compound  space group  case  functional  result  lab value
LaCuZnGa2  I-4m2  -  HSE06 hybrid DFT  elastic constant C33 124.1 GPa; elastic constant C44 57.26 GPa; Poisson's ratio (Hill average) 0.230; longitudinal speed of sound in a polycrystal 4.626 km/s; transverse speed of sound in a polycrystal 2.739 km/s; elastic Debye temperature 336.7 K  -
Hf2VNbN4  P3m1  -  GGA-PBEsol  elastic constant C33 587.7 GPa; elastic constant C44 116.0 GPa; Poisson's ratio (Hill average) 0.276; longitudinal speed of sound in a polycrystal 6.779 km/s; transverse speed of sound in a polycrystal 3.772 km/s; elastic Debye temperature 572.3 K  -
Cd2Al2O5  R3m  -  GGA-PBEsol  elastic constant C33 327.0 GPa; elastic constant C44 24.67 GPa; Poisson's ratio (Hill average) 0.396; longitudinal speed of sound in a polycrystal 5.932 km/s; transverse speed of sound in a polycrystal 2.466 km/s; elastic Debye temperature 366.2 K  -
Zr5AlC2  P-6m2  -  GGA-PBEsol  elastic constant C33 215.9 GPa; elastic constant C44 65.55 GPa; Poisson's ratio (Hill average) 0.244; longitudinal speed of sound in a polycrystal 6.202 km/s; transverse speed of sound in a polycrystal 3.607 km/s; elastic Debye temperature 458.3 K  -
ZnAl2HfN4  I-42m  -  HSE06 hybrid DFT  elastic constant C33 275.5 GPa; elastic constant C44 104.6 GPa; Poisson's ratio (Hill average) 0.309; longitudinal speed of sound in a polycrystal 6.830 km/s; transverse speed of sound in a polycrystal 3.589 km/s; elastic Debye temperature 523.8 K  -
SrMg2Zn2Ga2  R-3m  -  GGA-PBEsol  elastic constant C33 80.51 GPa; elastic constant C44 34.96 GPa; Poisson's ratio (Hill average) 0.188; longitudinal speed of sound in a polycrystal 4.735 km/s; transverse speed of sound in a polycrystal 2.934 km/s; elastic Debye temperature 350.2 K  -
LaIrSiC  P4/nmm  -  GGA-PBEsol  elastic constant C33 266.0 GPa; elastic constant C44 70.70 GPa; Poisson's ratio (Hill average) 0.287; longitudinal speed of sound in a polycrystal 5.329 km/s; transverse speed of sound in a polycrystal 2.912 km/s; elastic Debye temperature 376.4 K  -
Ti4InGeC2  P-6m2  -  GGA-PBEsol  elastic constant C33 287.1 GPa; elastic constant C44 110.3 GPa; Poisson's ratio (Hill average) 0.206; longitudinal speed of sound in a polycrystal 7.047 km/s; transverse speed of sound in a polycrystal 4.287 km/s; elastic Debye temperature 587.3 K  -
ZnPb2Se3  P-3m1  -  vdW-DF-C09  elastic constant C33 91.19 GPa; elastic constant C44 35.16 GPa; Poisson's ratio (Hill average) 0.331; longitudinal speed of sound in a polycrystal 3.426 km/s; transverse speed of sound in a polycrystal 1.721 km/s; elastic Debye temperature 195.4 K  -
Zr2TiNbN4  I4/mmm  -  GGA-PBEsol  elastic constant C33 625.7 GPa; elastic constant C44 125.8 GPa; Poisson's ratio (Hill average) 0.257; longitudinal speed of sound in a polycrystal 8.422 km/s; transverse speed of sound in a polycrystal 4.816 km/s; elastic Debye temperature 718.4 K  -
LaZnAs  P3m1  -  GGA-PBEsol  elastic constant C33 74.79 GPa; elastic constant C44 64.09 GPa; Drude plasma energy (mean over directions) 1.702 eV; Drude plasma energy (in the basal plane) 1.912 eV; resistivity times mean free path, ρλ (mean over directions) 82.39 10⁻¹⁶ Ω m²; resistivity times mean free path, ρλ (in the basal plane) 67.10 10⁻¹⁶ Ω m²  -
Na3ReO4  I-42m  -  GGA-PBEsol  elastic constant C33 40.16 GPa; elastic constant C44 16.09 GPa; Poisson's ratio (Hill average) 0.301; longitudinal speed of sound in a polycrystal 3.931 km/s; transverse speed of sound in a polycrystal 2.095 km/s; elastic Debye temperature 287.7 K  -
NbTi2AlB  P4/mmm  -  GGA-PBEsol  elastic constant C33 350.8 GPa; elastic constant C44 65.69 GPa; Poisson's ratio (Hill average) 0.246; longitudinal speed of sound in a polycrystal 7.497 km/s; transverse speed of sound in a polycrystal 4.352 km/s; elastic Debye temperature 577.5 K  -
RbNaTeBr6  P312  -  GGA-PBEsol  elastic constant C33 7.82 GPa; elastic constant C44 4.88 GPa; Poisson's ratio (Hill average) 0.351; longitudinal speed of sound in a polycrystal 1.900 km/s; transverse speed of sound in a polycrystal 0.910 km/s; elastic Debye temperature 90.38 K  -
Zr3TiBi2P2  P3m1  -  GGA-PBEsol  elastic constant C33 184.4 GPa; elastic constant C44 106.9 GPa; Poisson's ratio (Hill average) 0.262; longitudinal speed of sound in a polycrystal 5.012 km/s; transverse speed of sound in a polycrystal 2.848 km/s; elastic Debye temperature 344.1 K  -
ZrPdSn  P63mc  -  GGA-PBEsol  elastic constant C33 148.9 GPa; elastic constant C44 65.38 GPa; Drude plasma energy (in the basal plane) 2.200 eV; resistivity times mean free path, ρλ (mean over directions) 42.09 10⁻¹⁶ Ω m²; resistivity times mean free path, ρλ (in the basal plane) 42.73 10⁻¹⁶ Ω m²; Poisson's ratio (Hill average) 0.296  -
Ca3SeC3  P-6m2  -  B3LYP  elastic constant C33 133.3 GPa; elastic constant C44 26.50 GPa; Poisson's ratio (Hill average) 0.290; longitudinal speed of sound in a polycrystal 5.861 km/s; transverse speed of sound in a polycrystal 3.189 km/s; elastic Debye temperature 393.5 K  -
SrPdCl4  I4/mcm  -  GGA-PBEsol  elastic constant C33 67.86 GPa; elastic constant C44 12.59 GPa; highest zone-centre vibration of the computed cell 318.3 cm⁻¹; Poisson's ratio (Hill average) 0.343; longitudinal speed of sound in a polycrystal 3.938 km/s; transverse speed of sound in a polycrystal 1.923 km/s  -
Rb4KH5  R-3m  -  DFT-LDA  elastic constant C33 28.42 GPa; elastic constant C44 13.85 GPa; Poisson's ratio (Hill average) 0.220; longitudinal speed of sound in a polycrystal 3.361 km/s; transverse speed of sound in a polycrystal 2.014 km/s; elastic Debye temperature 231.1 K  -
ZrO2  P42/nmc  at 15 GPa  GGA-PBEsol  elastic constant C33 455.6 GPa; elastic constant C44 66.98 GPa; Poisson's ratio (Hill average) 0.317; longitudinal speed of sound in a polycrystal 7.939 km/s; transverse speed of sound in a polycrystal 4.109 km/s; elastic Debye temperature 627.9 K  ZrO2 (phase not stated) at ambient pressure: longitudinal speed of sound = 7020 m/s (ceramic, sample density 5.70 g/cm3), transverse speed of sound = 3660 m/s, or 3.66 km/s (ceramic, sample density 5.70 g/cm3); ZrO2 (tetragonal, P42/nmc) at ambient pressure: Poisson's ratio = 0.32 (ceramic)
Ti2Co3Al  R-3m  -  GGA-PBEsol  elastic constant C33 341.4 GPa; elastic constant C44 80.70 GPa; Poisson's ratio (Hill average) 0.277; longitudinal speed of sound in a polycrystal 7.078 km/s; transverse speed of sound in a polycrystal 3.929 km/s; elastic Debye temperature 562.5 K  -
Pb2HgSnTe4  P4mm  -  DFT-LDA  elastic constant C33 113.0 GPa; elastic constant C44 10.06 GPa; Poisson's ratio (Hill average) 0.311; longitudinal speed of sound in a polycrystal 3.058 km/s; transverse speed of sound in a polycrystal 1.601 km/s; elastic Debye temperature 171.1 K  -
Au2CuSbS4  I-42m  -  GGA-PBEsol  elastic constant C33 90.31 GPa; elastic constant C44 14.97 GPa; Poisson's ratio (Hill average) 0.438; longitudinal speed of sound in a polycrystal 3.675 km/s; transverse speed of sound in a polycrystal 1.223 km/s; elastic Debye temperature 148.8 K  -
CsSrCO3F  P-6m2  -  vdW-DF2  elastic constant C33 81.66 GPa; elastic constant C44 14.60 GPa; Poisson's ratio (Hill average) 0.308; longitudinal speed of sound in a polycrystal 4.337 km/s; transverse speed of sound in a polycrystal 2.286 km/s; elastic Debye temperature 287.0 K  -
InAl4N5  I-4  -  r2SCAN meta-GGA  elastic constant C33 285.0 GPa; elastic constant C44 166.6 GPa; Poisson's ratio (Hill average) 0.257; Vickers hardness (empirical estimate) 17.13 GPa; longitudinal speed of sound in a polycrystal 8.973 km/s; transverse speed of sound in a polycrystal 5.130 km/s  -
MgLa2InN  P4/mmm  -  HSE06 hybrid DFT  elastic constant C33 88.74 GPa; elastic constant C44 65.89 GPa; Poisson's ratio (Hill average) 0.234; longitudinal speed of sound in a polycrystal 4.728 km/s; transverse speed of sound in a polycrystal 2.787 km/s; elastic Debye temperature 319.1 K  -
Al2GeS  I-42d  -  PBE0+SOC  elastic constant C33 108.5 GPa; elastic constant C44 47.82 GPa; Poisson's ratio (Hill average) 0.270; longitudinal speed of sound in a polycrystal 6.286 km/s; transverse speed of sound in a polycrystal 3.528 km/s; elastic Debye temperature 417.5 K  -
Ga3AlPSb3  R3m  -  GGA-PBEsol  elastic constant C33 115.4 GPa; elastic constant C44 29.21 GPa; Poisson's ratio (Hill average) 0.265; Vickers hardness (empirical estimate) 4.779 GPa; longitudinal speed of sound in a polycrystal 4.474 km/s; transverse speed of sound in a polycrystal 2.529 km/s  -
Nb2Hf2GeSi  P4mm  -  GGA-PBEsol  elastic constant C33 323.2 GPa; elastic constant C44 61.10 GPa; Poisson's ratio (Hill average) 0.355  -
Ca2Pt3Rh  R-3m  -  GGA-PBEsol  elastic constant C33 260.2 GPa; elastic constant C44 64.39 GPa; Drude plasma energy (mean over directions) 4.087 eV; Drude plasma energy (in the basal plane) 4.143 eV; Drude plasma energy (along c) 3.971 eV; resistivity times mean free path, ρλ (mean over directions) 18.10 10⁻¹⁶ Ω m²  -
BaAuAl6  P4/mmm  -  GGA-PBEsol  elastic constant C33 126.3 GPa; elastic constant C44 43.13 GPa; Poisson's ratio (Hill average) 0.270; longitudinal speed of sound in a polycrystal 5.050 km/s; transverse speed of sound in a polycrystal 2.836 km/s; elastic Debye temperature 341.7 K  -
CsRbBr2F2  I4mm  -  HSE06 hybrid DFT  elastic constant C33 35.37 GPa; elastic constant C44 3.28 GPa; Poisson's ratio (Hill average) 0.340; longitudinal speed of sound in a polycrystal 2.524 km/s; transverse speed of sound in a polycrystal 1.242 km/s; elastic Debye temperature 133.8 K  -